Calculated properties

| Crystal | Space group | Theory | Effective mass of electrons [m0] |
|---|---|---|---|
| SrPbN2 | I-42d | DFT-HSE06 | 0.25 |
| rhombohedral ordered AsSbS1.5Se1.5 | R3m, No. 160 | rVV10 | 0.25 |